Calculated properties

According to r²SCAN-L, MoAl5 (P6322) (remark: doubtful: it includes the strain energy of another functional's geometry) has an energy relative to the P321 structure of -5.79 meV/atom.